compound, system, method, remark, isotropic HFC of ⁸⁷Sr [MHz], axial part (A∥ − A_iso)/2 of the ⁸⁷Sr hyperfine interaction [MHz]
tetragonal strontium titanate, "titanium monovacancy (VTi), charge -3, spin 1/2, about C1 symmetry, nucleus: Sr with 12 O at 2.44 to 2.97 Å, 2.44 Å from the atom with the most spin, mean of 2 alike", PBEsol on HSE06 geometries, this charge is never the stable one; some of the distortion may be the host's own; the isotropic part lacks core polarization, 2.56, -0.24